rev-vdW-DF2 gives MoCl* on C-precovered Mo(110), 5.3 C nm⁻² (surface cell area 1.12 nm²) (remark: this method missed its lab check on clean surfaces; the surface itself rearranges; the layer rearranges into a higher form than its reference, and a lower one may exist; the layer has a lower arrangement that the search missed) a formation energy E_f with respect to solid molybdenum and gaseous HCl and H2 of -1.87 eV and a change in adsorption energy relative to the clean surface (positive = weaker binding) of -1.14 eV. scalar-relativistic LDA gives an isolated pair of neutral Mo and Ru atoms (lowest electronic state found, head-on collision, by centre-of-mass energy) (remark: not checked against measurements) a classical turning point at 1000 eV of 0.678 Å and a classical turning point at 3000 eV of 0.4805 Å. DLPNO-CCSD(T)/CBS//B3LYP-D4 plus ωB97M-V/SMD solvation with no outer waters and a literature proton hydration energy predicts that the formation of [TeO2F2(OH)2]²⁻(aq) and H⁺(aq) from [TeOF2(OH)3]⁻(aq) (remark: the same calculation in ωB97M-V/SMD missed its lab check; the method's mean absolute error on like measurements is 4.4 log units) has a pKa (25 °C) of 12.7. PBEsol + non-self-consistent spin-orbit coupling on rescaled r²SCAN geometries gives a freestanding 1.15-nm-thick (100)-oriented thin film of ZrN (Fm-3m) ([001] transport, 5 ML slab, 300 K) (remark: not checked against measurements) a width-normalized ballistic conductance of 14.1 G₀/nm, a ballistic conductance per unit cross-sectional area of 0.960 ×10¹⁵ S/m², a per-area ballistic conductance ratio (G/A)/(G/A)_bulk of 0.912 and a conductivity relative to bulk at the same constant relaxation time of 0.798.